HSE06 gives Al_Hf in the TaC(001)/m-HfO$_2$(001)/TaC(001) stack (2.2 Å from the terminating plane of the electrode at interface 1, local bonding 1 C + 5 O, density per area 7.5×10¹³ cm⁻²) (remark: one site in one model) a Bader charge transfer from defect to electrode, in electrons gained by the electrode of -0.26 and a Bader effective charge of the Al atom (negative = electrons gained) of 2.54 e.
r2SCAN predicts that LuPd$_2$Si$_2$ (I4/mmm) (remark: not checked against measurements) has a Si s-orbital share of the PDOS at E$_F$ of 3 %, a percentage Si p character of the projected density of states at the Fermi level of 28 % and a Si d-orbital share of the PDOS at E$_F$ of 1 %.
r²SCAN+rVV10 predicts that the etch step (*Ge)(*Si)SiCl2 + HCl(g) → (*Si)SiCl3 + *GeH (HCl breaking the Si-Ge back bond; once the site has reacted with 1 HCl) on Cl-terminated Si$_{0.5}$Ge$_{0.5}$(100)-(2×1) surface with one Cl per dimer atom (1.22 nm² surface cell) (remark: includes the strain of a crowded layer; one random arrangement of the alloy) has a zero-point vibrational energy correction to the barrier from the adsorbed state of -0.08 eV, a change in zero-point energy from the separated reactants to the transition state of -0.05 eV and a ΔZPE of adsorption before reaction of 0.03 eV.
harmonic transition-state theory on optB88-vdW//rev-vdW-DF2 gives the surface reaction CCH$_2$CHC* + O* ⟶ CCHCHC* + OH* on the Rh(211) slab (remark: the same calculation in rev-vdW-DF2 missed its lab check on barriers) a log10(k$_f$/s⁻¹) at 200 °C, per site at unit coverages of 4.4, a log10(k$_f$/s⁻¹) at 300 °C, per site at unit coverages of 5.9, a log10(k$_f$/s⁻¹) at 400 °C, per site at unit coverages of 7.0 and a log10 of the reverse rate constant in s⁻¹ at 300 °C, per site at unit coverages of 2.3.
r2SCAN gives a Ga atom (neighbours O at 1.85, 1.85, 1.90 and 1.90 Å; nearest metal Zn at 2.87 Å; 2.46 Å from the defect) at interstitial H (charge +1; as a hydroxyl; nearest metals Zn at 2.3 Å, Zn at 2.4 Å, Ga at 2.5 Å, Ga at 2.8 Å and In at 3.2 Å) in amorphous phase of InGaZnO$_4$ (270 K/ps quench) (remark: not checked against measurements; a learned potential made the glass; without the cell's charged background, about 0.2 eV higher per unit of positive charge; with the core hole its sign may differ) an initial-state Ga 1s core-level shift (CLS) from the mean Ga binding energy in the defect-free film of 0.71 eV and an initial-state Ga 1s core-level shift (CLS) from the same atom's binding energy in the pristine structure of 0.67 eV.
G₀W₀@r²SCAN + r²SCAN relaxation energies predicts that interstitial Mo in hexagonal La2O3 (P-3m1) (remark: a lower state may be missing; less sure for a partly filled d or f shell; r2SCAN misplaces the host's 4f levels; the host's gap may be too narrow; not converged with the cell's size; not checked against measurements) has a trap level E$_t$ − E$_v$ (+/0) of 4.03 eV.
harmonic transition-state theory on rev-vdW-DF2 predicts that the reaction CHCCH* → CHC* + CH* on W(110) (remark: this method missed its lab check on barriers) has a base-10 logarithm of the forward reaction rate constant in s⁻¹ at 200 °C of 9.4, a base-10 logarithm of the forward reaction rate constant in s⁻¹ at 300 °C of 10.0, a base-10 logarithm of the forward reaction rate constant in s⁻¹ at 400 °C of 10.5 and a log10 of the reverse rate constant in s⁻¹ at 300 °C, per site at unit coverages of -0.5.
r²SCAN-D4//ωB97X-D3(BJ) predicts that the gas-phase electron-impact dissociative ionization e + PBr$_2$ → PBr⁺ + Br + 2e (remark: not checked against measurements) has an E$_{th}$ (thermochemical, 0 K) of 11.86 eV.
r²SCAN+rVV10 predicts that a freestanding HfO$_2$ membrane with (100) faces and 6 cation layers, derived from the polar oIII polymorph (Pca2_1) (polar axis: c, adsorbed HCl: 2 per face, cell area: 25 Å²) (remark: the same calculation in HSE06 missed its lab check; sensitive to the arrangement of H; the k-mesh can miss a band edge) has an ionization energy (IE) from the bulk VBM to the mean vacuum level of the two faces of 8.81 eV.
r²SCAN+rVV10 gives a freestanding ZrO$_2$ membrane with (101) faces and 4 cation layers, derived from the tetragonal P42/nmc polymorph (hkl relative to a 3.6 Å × 3.6 Å × 5.2 Å cell, unpassivated) (remark: not checked against measurements) an effective coordination number (ECN) in cation layer 1 from the surface, top and bottom averaged of 6.0 and an effective coordination number (ECN) in cation layer 2 from the surface, top and bottom averaged of 7.0.
r²SCAN-D4//PBE0-D3(BJ) predicts that the gas-phase reaction IrCp(CO)(CNMe) → IrCp(CNMe) + CO (CNMe: methyl isocyanide) (remark: not checked against measurements; a ground state's spin is unsure) has a bond dissociation enthalpy (BDE) at 298 K of 307.7 kJ mol⁻¹.
r2SCAN predicts that Ni on Ti's site in anatase TiO2 (I41/amd) has a net atomic charge of Ni from Bader analysis, defect charge state +3 of 1.62 e, a net atomic charge of Ni from Bader analysis, defect charge state +2 of 1.58 e, a net atomic charge of Ni from Bader analysis, defect charge state 0 of 1.63 e, a net atomic charge of Ni from Bader analysis, defect charge state -1 of 1.55 e and a net atomic charge of Ni from Bader analysis, defect charge state -2 of 1.38 e.
r2SCAN predicts that the B$_{Al}$–H$_{i}$ complex in aluminium nitride (charge +1, Cs symmetry, local vibrational mode: the 3rd highest of 3) has a H→D isotope shift of the defect's harmonic vibrational frequency of -8.4 cm⁻¹, a harmonic isotopic frequency ratio ω_H/ω$_D$ (D substituted for the H atom of the defect) of 1.009 and a harmonic vibrational frequency shift on substituting ¹⁰B for the defect's ¹¹B of 26.3 cm⁻¹.
r²SCAN + T-matrix and Boltzmann transport gives Ir$_{Si}$ in elemental silicon (defect charge +1, conc. 1E20 cm-3, temp. 300 K, relaxation-time approx., w/o free-carrier scattering) (remark: this method missed its lab check on dopants that give free carriers) a frequency below which phonons contribute 50% of κ$_L$ of 3.5 THz and a cutoff phonon mean free path for 50% accumulation of κ$_{lat}$ of 79 nm.
HSE06 predicts that P$_{O}$ in yttrium aluminum garnet (Y$_3$Al$_5$O$_{12}$) (remark: an unsure finite-size correction; the host's gap may be too narrow; not checked against measurements) has a trap level E$_t$ − E$_v$ (5+/3+) of 2.50 eV and a trap depth E$_c$ − E$_t$ (5+/3+) of 3.79 eV.
transition-state theory on rev-vdW-DF2//r²SCAN+rVV10 (no better than guessing on published processes) predicts that the initial uptake of bis(2,4-dimethylpentadienyl)ruthenium after the inhibitor acetylacetone (enol) (100 Pa; a layer with a one-molecule gap in each cell wherever it stays) on bare Ru(0001) vs. methylated amorphous SiO$_2$ standing in for SiOCH, σ(Si-CH$_3$) = 2.8 nm⁻², σ(OH) = 1.4 nm⁻² (p$_{precursor}$ = 10 Pa) (remark: this method missed its lab check on sticking probabilities; first steps on ideal surfaces, not a film's selectivity; one patch of a glass that a learned potential made; the slab may have a lower form; this approach missed its lab check on selectivity; uptake on Ru(0001) may be too high; uptake on SiOCH may be too low) has a log10 of the uptake rate ratio of Ru(0001) to SiOCH at 150 °C of 8.2, a log10 of the uptake rate ratio of Ru(0001) to SiOCH at 250 °C of 6.2 and a log10 of the uptake rate ratio of Ru(0001) to SiOCH at 350 °C of 4.9.
r²SCAN+rVV10 gives the reaction O-H* + SiCl4 → O-SiCl3* + HCl (first ligand exchange) on α-cristobalite SiO$_2$(101) terminated by 4.9 non-geminal single silanol groups per nm² (1.63 nm² surface cell) a formed Si-O bond length in the final state (FS) of 1.59 angstrom.
r²SCAN-D4//ωB97X-D3(BJ) gives gaseous 4-MeOC6H4NH2 (name: 4-methoxyaniline) (remark: this method's mean absolute error is over its lab check's limit) a vertical ionisation energy (VIE) of 7.15 eV.
r2SCAN predicts that a Ga atom (bonded to 4 O; 3.52 Å from the defect) at interstitial H (charge -1; as a hydroxyl; nearest metals Zn at 2.5 Å, In at 2.7 Å, Ga at 2.8 Å, In at 2.8 Å and In at 3.0 Å) in In-Ga-Zn oxide (amorphous, 1:3:2 metal atomic ratio) (remark: not checked against measurements; a learned potential made the glass; metals trap two of the electrons, and in HSE06 such forms are almost never as stable as charge +1; includes a lasting rearrangement of the glass; without the cell's charged background, about 0.2 eV higher per unit of positive charge; with the core hole its sign may differ) has an initial-state Ga 1s core-level shift (CLS) from the mean Ga binding energy in the defect-free film of 0.15 eV and an initial-state Ga 1s core-level shift (CLS) from the same atom's binding energy in the pristine structure of 0.09 eV.
optB88-vdW//rev-vdW-DF2 gives Al(CH$_3$)F* → Al(CH$_3$)* + F* on Al/Ni-terminated NiAl(110) (remark: this method puts whole depositions too far uphill) an energy change of the surface reaction, each species adsorbed on its own of 0.77 eV.
r²SCAN+rVV10 predicts that polar orthorhombic (Pca21) Hf$_{0.25}$Zr$_{0.75}$O$_2$ (zero pressure, single Zr$_{24}$Hf$_8$O$_{64}$ SQS realization, lowest switching path found with all atoms free to move independently, 32 f.u.) has a volume per cation at the transition state of 33.77 Å³ and a computed band gap (at the transition state) of 4.74 eV.
r²SCAN+rVV10 predicts that HfO$_2$ in the tetragonal P42/nmc structure with Y replacing 12.5% of the cations, charge-balanced by vacancies on 3.12% of the O sites (polar-phase (001) in-plane lattice, ε$_∥$ = 0%, this phase in its lowest-energy epitaxial orientation, single quasirandom Hf$_{28}$Y$_4$O$_{62}$ supercell) (remark: the tetragonal cell is distorted, and is tetragonal only on average) has a mean BEC of Y of 3.92 e, a mean BEC of Hf of 5.15 e and a mean BEC of O of -2.58 e.
binary-encounter-Bethe (BEB) theory on Hartree-Fock orbitals with an ωB97M-V threshold gives gaseous NiHBr (name: bromohydridonickel) (remark: not checked against measurements; Hartree-Fock's electronic state may differ from DFT's) a k$_{ion}$ (Maxwellian electrons, k$_{BT}$ = 2 eV) of 2.8e-16 m³/s, a k$_{ion}$ (Maxwellian electrons, k$_{BT}$ = 3 eV) of 2.3e-15 m³/s, a k$_{ion}$ (Maxwellian electrons, k$_{BT}$ = 5 eV) of 1.4e-14 m³/s and a k$_{ion}$ (Maxwellian electrons, k$_{BT}$ = 10 eV) of 6.3e-14 m³/s.
r2SCAN gives interstitial H at the coincidence interface of NiAl(110) with bcc Ta(110) (most stable site, one solute atom per 0.70 nm², matched at 2:3 surface cells, rotated by 0°, Ta strained by 0.1% and 0.1%) (remark: an idealized interface, with no sites tried inside the Ta) a nearest Ta neighbor distance of the H solute of 1.99 angstrom, a net atomic charge of the H solute (Bader) of -0.64 e and an atomic volume of the H solute (Voronoi) of 10.4 Å³.
RPBE predicts that titanium disilicide (Fddd) (C54 crystal, b axis shortest and c longest, [01$\bar{1}$](011) shear loading, all stresses but the applied shear relaxed) (remark: past the first instability in r2SCAN) has a true shear stress at a shear strain of 21% of 19.2 GPa, a true shear stress at a shear strain of 24.5% of 20.0 GPa, a true shear stress at a shear strain of 28% of 19.9 GPa and a true shear stress at a shear strain of 31.5% of 19.5 GPa.
LDA gives layered hexagonal phase of AlN with a scandium cation fraction of 25%, constrained to stay flat (pinned to the wurtzite polymorph's (0001) surface mesh, biaxial in-plane strain of -2%, cation disorder from a single Al$_{36}$Sc$_{12}$N$_{48}$ SQS) (remark: not checked against measurements) a cell parameter a of 3.139 angstrom and a lattice constant c of 4.486 angstrom.
ωB97M-V//ωB97X-D3(BJ) predicts that gaseous TaEtCl3⁻ (triplet, anion of: trichloro(ethyl)tantalum) (remark: the singlet is spin-contaminated, so the true gap may differ much; a ground state's spin is unsure) has an electronic energy of the singlet state with respect to the triplet state of 0.12 eV.
r²SCAN+rVV10 gives ferroelectric t-PbTiO$_3$(001) (P4mm) between (001)-oriented platinum plates with no voltage across them (17 cation planes thick, ending in PbO, fcc Pt strained to fit the film, abrupt single-domain model, with Sr in place of all the outermost cations at its top interface, polarized away from the top interface) (remark: not checked against measurements) a ratio of the out-of-plane polarization in the middle of the film to that of the bulk of 91 %.
r²SCAN + T-matrix and Boltzmann transport predicts that Ti$_{C}$ in 4H-carborundum (P6$_3$mc) (4H, C(h) site, q = +2, Ti off-site in an interstitial-vacancy-like geometry, no phonon-carrier scattering, n$_{def}$ = 1e20 cm⁻³, isotropic average) (remark: this method missed its lab check on dopants that give free carriers) has a phonon thermal conductivity at 300 K with the defect's mass mismatch but unchanged force constants of 265 W m⁻¹ K⁻¹.
r²SCAN+SOC + Boltzmann transport with a constant mean free path predicts that Li2RhAl (F-43m) (r2SCAN structure) (remark: the same calculation in r2SCAN missed its lab check; the mean Hall coefficient's sign depends on the scattering that is assumed) has an ordinary low-field Hall coefficient R$_H$ at 295 K (negative for electrons) of -0.234 ×10⁻¹⁰ m³/C.
HSE06 on r²SCAN geometries predicts that an O atom (bonded to 1 Ga and 2 Zn; 3.69 Å from the defect) at interstitial H (charge -1; as a hydroxyl; nearest metals Zn at 2.4 Å, Zn at 2.4 Å, Zn at 2.6 Å, Zn at 2.7 Å and In at 2.7 Å) in amorphous In-Ga-Zn oxide (In:Ga:Zn = 1:3:6) (remark: such values missed their lab check; a learned potential made the glass; it may ionize in a larger cell; metals trap two of the electrons, and in HSE06 such forms are almost never as stable as charge +1) has a C_Q (e²qQ/h) of ¹⁷O of 3.57 MHz.
r²SCAN+rVV10 gives monoclinic (P21/c) Hf0.5Zr0.5O2 with Sc on 12.5% of the cation sites and Ta on 12.5% of the cation sites (stress-free, one quasi-random Hf12Zr12Sc4Ta4O64 cell) (remark: not checked against measurements) a shortest edge length of the pseudo-cubic unit cell of 5.081 angstrom, a middle pseudocubic lattice parameter of 5.181 angstrom and a length of the longest pseudocubic cell edge of 5.248 angstrom.